Calculated properties

* La2ScFeO6 (P-1, #2), neutral oxygen self-interstitial, 30-atom cell, from the pure elements: r²SCAN (remark: not the ground state; doubtful: it includes the strain energy of another functional's geometry) E_form 1.42 eV
* anti-CdI2-type CTa2, neutral missing carbon atom, 27-atom cell, Ta-rich: PET-OMAD-S (machine-learned potential) E_form 0.60 eV
* Ba2IrO6 (P63mc), neutral Ba vacancy (site 1 of 2), 54-atom cell, from the pure elements: GGA-PBEsol E_form 8.39 eV
* As2SSe2 (P-1), neutral Li interstitial, 50-atom cell, from the pure elements: PBEsol+D3 (remark: doubtful: it includes the strain energy of another functional's geometry) E_form -1.64 eV
* SrVNiAs2 (I-4m2, #119), neutral hydrogen interstitial, 25-atom cell, from the pure elements: GGA-PBEsol E_form 0.32 eV
* HfSnS2Te2 (P3m1, #156), neutral antisite tellurium on the tin sublattice (next to 6 Te), 36-atom cell, from the pure elements: PET-MAD-S 1.6 (machine-learned potential) (remark: doubtful: it includes the strain energy of another functional's geometry) E_form 1.13 eV
* ordered Sn0.4375Ge0.5625 (P1, #1), neutral antisite tin on the germanium sublattice (site 8 of 9), 32-atom cell, Sn-rich: PET-OMat-S (machine-learned potential) E_form -0.01 eV
* AgAl2Te4 (P-42m, #111), neutral missing silver atom, 28-atom cell, from the pure elements: r2SCAN+SOC (remark: doubtful: it includes the strain energy of another functional's geometry) E_form -0.19 eV
* In8As7Sb (R3), neutral As-on-In antisite (site 2 of 4), 32-atom cell, from the pure elements: r²SCAN E_form 1.01 eV
* Mg5Au6Ga (C2/m, #12), neutral missing magnesium atom (next to 8 Au and 6 Mg), 24-atom cell, from the pure elements: r²SCAN (remark: doubtful) E_form 1.59 eV
* AuAsTe (Pca21, #29), neutral missing tellurium atom, 24-atom cell, from the pure elements: rev-vdW-DF2 (remark: doubtful: it includes the strain energy of another functional's geometry) E_form 1.97 eV
* Sc4IrPd3 (P4/mmm), neutral Ir-on-Sc antisite (next to 4 Ir, 4 Pd and 6 Sc), 32-atom cell, from the pure elements: PET-OMAD-S (machine-learned potential) E_form 2.31 eV
* ordered Hf0.375Zr0.5Ti0.125N (Cm, #8), neutral missing zirconium atom (site 3 of 4), 48-atom cell, from the pure elements: TM (remark: doubtful: it includes the strain energy of another functional's geometry) E_form 3.19 eV
* Pd5CuSe8 (I-4m2, #119), neutral carbon interstitial, 28-atom cell, from the pure elements: r²SCAN E_form 3.51 eV
* ordered HgS0.25Se0.75 (Pmm2, #25), neutral antisite selenium on the sulfur sublattice, 32-atom cell, from the pure elements: HSE (remark: doubtful: it includes the strain energy of another functional's geometry) E_form -0.16 eV
* TaIrZn2 (I-4m2, #119), neutral missing zinc atom (site 2 of 2), 32-atom cell, from the pure elements: r²SCAN E_form 0.55 eV
* Mg6ZnGa (C2/m, #12), neutral carbon interstitial, 32-atom cell, from the pure elements: HSE (remark: doubtful: it includes the strain energy of another functional's geometry) E_form 0.84 eV
* Co2N (Pbcn, #60), neutral missing nitrogen atom, 24-atom cell, N-rich: GGA-PBEsol E_form 0.94 eV
* NaLuPd6O8 (Pm-3, #200), neutral palladium self-interstitial, 32-atom cell, from the pure elements: LDA (remark: doubtful: it includes the strain energy of another functional's geometry) E_form 3.31 eV
* Zr7TiN8 (P4/mmm), neutral N vacancy (site 4 of 4), 32-atom cell, from the pure elements: r²SCAN E_form 3.72 eV
* Sc2GeSe4 (R3m, #160), neutral missing selenium atom (site 4 of 4), 28-atom cell, from the pure elements: r2SCAN+D3(BJ) E_form 4.07 eV
* Cs2AgF5 (P4/mmm, #123), neutral missing fluorine atom (5-fold site), 32-atom cell, from the pure elements: vdW-DF2 (remark: doubtful: it includes the strain energy of another functional's geometry) E_form 1.46 eV
* TiBiAl2O6 (R3, #146), neutral missing titanium atom, 40-atom cell, from the pure elements: r2SCAN+D3(BJ) (remark: doubtful: it includes the strain energy of another functional's geometry) E_form 2.40 eV
* ordered W0.25Mo0.75S0.5Te1.5 (Imm2, #44), neutral tungsten self-interstitial, 24-atom cell, from the pure elements: TM (remark: doubtful: it includes the strain energy of another functional's geometry) E_form 3.98 eV
* BaIrGa6 (P4/mmm, #123), neutral antisite gallium on the iridium sublattice, 32-atom cell, from the pure elements: GGA-PBEsol E_form 0.86 eV
* Ga6TeSe5 (P3m1, #156), neutral missing gallium atom (site 5 of 6), 36-atom cell, from the pure elements: r2SCAN+SOC (remark: doubtful: it includes the strain energy of another functional's geometry) E_form 2.53 eV
* Sc5Co2Au (Fmmm, #69), neutral antisite cobalt on the gold sublattice, 32-atom cell, from the pure elements: PET-OMat-S (machine-learned potential) E_form 1.40 eV
* ordered Sn0.2Ge0.8S0.4Te0.6 (Cm, #8), neutral missing tellurium atom (site 1 of 3), 30-atom cell, from the pure elements: AM05 E_form 1.82 eV
* Cd4Zn2S5Te (P3m1, #156), neutral antisite cadmium on the zinc sublattice (next to 4 S), 36-atom cell, from the pure elements: OFR2 (remark: doubtful: it includes the strain energy of another functional's geometry) E_form -0.07 eV
* Y2CuZnAs2O2 (P-4m2, #115), neutral missing arsenic atom, 32-atom cell, from the pure elements: GGA-PBEsol E_form 1.36 eV
* In8Te3Se2S3 (Cm), neutral Se vacancy (site 1 of 2), 48-atom cell, from the pure elements: r²SCAN E_form 1.03 eV
* ZrZn3 (P63/mmc), neutral Zn vacancy, 24-atom cell, Zn-rich: r²SCAN E_form 1.56 eV